Calculated properties

Compound	Symmetry	Case	Functional	Result
Al$_2$Si$_2$O$_7$	C2/c, no. 15	interstitial gold atom	r²SCAN, against HSE06's band edges	donor ionisation energy (E$_C$ − E$_D$) 2.88 eV; deepest defect level measured from the nearest band edge 2.88 eV; acceptor ionisation energy (E$_A$ − E$_V$) 4.31 eV
M'-type gadolinium tantalate	-	-	r2SCAN	calculated energy band gap 4.5 eV